DFT results

- Ba2Ga2Al2Se5S3 (P1, triclinic): DFT-r2SCAN formation energy -1.47 eV per atom